First-principles data

- SrAu2GeS4 (#23): r2SCAN+rVV10 elastic stiffness constant C11 91.1 GPa, elastic stiffness constant C12 19.5 GPa, elastic stiffness constant C13 33.7 GPa, elastic stiffness constant C22 58.2 GPa, elastic stiffness constant C23 24.9 GPa, elastic stiffness constant C33 36.7 GPa
- orthorhombic Li4SnS4: r2SCAN + SOC spin splitting of the valence band 0.00 meV, coefficient α of the SOC-induced valence-band spin splitting 0.00 eV Å, conduction-band spin splitting 0.00 meV, coefficient α of the linear-in-k spin splitting in the conduction band 0.00 eV Å